r²SCAN gives ordered Sr₂Ge₀.₅Si₀.₅ (P4/mmm, no. 123) a magnetization M of 0.00 Bohr magnetons per atom.
r2SCAN+rVV10 gives SrPd(CN)4 (I4/m) a calculated density of 2.49 g cm⁻³, an energy relative to competing phases of 349 meV/atom and a cohesive energy per atom of 5.71 eV atom⁻¹.
r²SCAN gives Sm2Ti2O7 (P21) (remark: 4f moments left out) a magnetization M of 0.00 Bohr magnetons per atom.
r2SCAN+U+rVV10 predicts that GeWO₅ (P4/n, no. 85) has an E_f of -2.03 eV atom⁻¹.
HSE06+D3 predicts that Ga₂Cu₂Ca₂Ba₂O₆SeS (Pmma, no. 51) has an E_f of -2.15 eV atom⁻¹.
r²SCAN predicts that Ga₃Ni₂₀B₆ (Fm3̄m, no. 225) has a calculated density of 8.56 g cm⁻³, an energy relative to competing phases of -17 meV/atom, a cohesive energy per atom of 5.08 eV atom⁻¹ and a density of states at the Fermi energy of 0.44 per eV per atom.
r²SCAN gives the (102) surface of Co₃NbTa₂Si₃ (Amm2, no. 38) a surface energy γ of 2.39 J/m2.
r²SCAN predicts that a neutral vacant Mg site in Al₂ZnMg₆Ag₃Te₁₂ (I4̄2m, no. 121) (Mg-rich regime) has a formation energy E_f of 2.84 eV.
r²SCAN gives the (010) surface of NdOsB4 (Pbam) a surface energy γ of 2.45 J/m2.
PBEsol gives Pt₃CaP (P4/nmm, no. 129) an E_f of -0.88 eV atom⁻¹.
r2SCANh gives Be₇NaGe₇PN₁₆ (P1, no. 1) an average volume per atom of 9.4 Å³ per atom.
r²SCAN gives Fe₃Nb₂Si (P6₃/mmc, no. 194) an average volume per atom of 13.4 Å³ per atom.
r²SCAN gives a neutral vacant Mg site in Be₂Ir₂Mg (P4/mbm, no. 127) (Mg-rich regime) a formation energy E_f of 2.51 eV.
r2SCAN, against HSE06's band edges predicts that an interstitial H atom in Be₃SeS₂ (Cc, no. 9) has a donor level below the CBM of 1.76 eV, an acceptor level above the VBM of 2.02 eV, a depth of the deepest CTL from the closest band edge of 1.76 eV and a defect formation energy of interstitial hydrogen in the +1 charge state for EF at the top of the valence band of 0.76 eV.
r²SCAN gives the (010) surface of Al3BC3 (Imm2) (remark: perhaps lowered by a distortion) a surface energy γ of 1.43 J/m2.
r²SCAN predicts that Hg₂Ti₉B₁₆ (P3̄m1, no. 164) has an E_f of -0.99 eV atom⁻¹.